Simulation summary

ZrIrIn₂ [Cmcm] by r2SCAN meta-GGA => atomic volume 20.4 Å3/atom